Within r2SCAN+rVV10 on r2SCAN geometries, the recoil ejection of AlF from the surface of α-Al2O3 (0001) surface after substituting 2 F for O at 5.1 per square nanometre, starting from the bare surface (collective outward-normal kick to AlF, 2 Al-O and 2 Al-F surface bonds, Al 1.15 Å below the highest atom, 1.37 nm² cell, 0 K) (remark: not checked against measurements) is found to have an energy required to fully detach neutral AlF without re-optimisation of either fragment of 11.82 eV.
Within r2SCAN+rVV10 with HSE06 band edges, the Rh_Al defect in cubic In3AlAs4 [P-43m, cubic] (atomically ordered alloy) (remark: a charge may not be stable) is found to have a highest stable charge state of 2 e.
A Ga atom (bonded to 5 O; 3.58 Å from the defect) at interstitial H (charge -1; as H on metal; nearest metals In at 1.8 Å, Ga at 2.0 Å, Zn at 2.0 Å, Ga at 2.8 Å and Ga at 3.1 Å) in non-crystalline In–Ga–Zn oxide with [In]:[Ga]:[Zn] = 3:2:1 was studied in LAK on r2SCAN geometries (remark: such values missed their lab check; a learned potential made the glass; usually not the lowest form at this charge), where its ⁷¹Ga NMR quadrupolar coupling parameter C_Q equals 22.1 MHz.
Within ωB97X-D3(BJ), the vapor-phase ligand metathesis of IrCl(CO)3 with Si2H6 giving IrH(CO)3 and SiH3SiH2Cl is found to have a length of the newly formed Ir–H bond in the first product of 1.65 Å, a Mayer bond order between the newly bonded Ir and H atoms in the first product of 0.78, a q_Ir (Hirshfeld, product 1) of -0.10 e, a Si–Cl internuclear separation for the new bond in the second-listed product of 2.06 Å, a second-product Mayer bond order for the newly created Si–Cl bond of 1.11 and a Hirshfeld (stockholder) charge on the reaction-centre Si of the second product of 0.25 e.
An O atom (bonded to 2 Ga and 1 Zn; 3.10 Å from the defect) at an O vacancy (charge +2; the missing O was bonded to 2 Ga and 2 Zn; nearest metals Ga at 2.2 Å, Ga at 2.4 Å, Zn at 2.5 Å, Zn at 2.8 Å and Ga at 3.4 Å) in amorphous Ga-Zn oxide (Ga:Zn = 5:1) was studied in LAK on r2SCAN geometries (remark: such values missed their lab check; a learned potential made the glass), where its C_Q(¹⁷O) equals 4.85 MHz.
the aqueous-phase hydrolysis of the Si-O linkage by H3O⁺ in the Si(OH)F2-OSiH3 cluster representing SiO2 (1 extra explicit H2O, 1 M etchant, associative mechanism) was studied in DLPNO-CCSD(T)/CBS//B3LYP-D4 plus ωB97M-V/SMD solvation (remark: this method missed its lab check; with so few waters the barrier may be far off), where its Δ‡G at 25 °C (greatest increase from the reactants or any preceding local minimum) equals 105.2 kJ mol⁻¹ and its log10(k_Eyring/s⁻¹) per bond at 25 °C with 1 mol/L etchant equals -5.6.
aqueous-phase rupture of the Sn–O linkage in Sn(OH)3-OSn(OH)3, a cluster mimicking SnO2, by HF2⁻ in the presence of NH4⁺ (reactants plus 3 explicit H2O, preformed etchant complex conc. 1 M, incoming group attaches to the metal first) was studied in LC-ωPBE-D3(BJ)/SMD//B3LYP-D4 (remark: this method missed its lab check; includes the metal's uptake of water; the metal may hold too few waters; forms with a further bridge, which can be much lower, were left out), where its ΔGPC relative to isolated reactants (T = 25 °C) equals -119.4 kJ mol⁻¹.
Within DFT-r2SCAN, Nb on Al's site in Ga3AlP4 [P-43m] (an ordered alloy) is found to have a net atomic charge of Nb from Bader analysis, defect charge state +2 of 1.61 e, a net atomic charge of Nb from Bader analysis, defect charge state +1 of 1.50 e and a net atomic charge of Nb from Bader analysis, defect charge state 0 of 1.34 e.